With rev-vdW-DF2, we obtain for Pt4S5Te3 (Pm) an average volume per atom of 20.6 Å3/atom. Calculations on tetragonal CS2 (P4_2/mnm) with r²SCAN+rVV10 (remark: doubtful) yield a directional harmonic mean hole mass ⟨1/m_h*⟩⁻¹ of 1.129 m_0.